Calculated properties

Compound	Case	Theory	Remark	Calculated band gap [eV]
rock-salt MgO with 1 Nb for Mg and 3 Li for Mg in 16 formula units	lowest arrangement found, stress-free, space group Fmm2	DD-PBE0 on r2SCAN+rVV10 geometries	not checked against measurements	5.8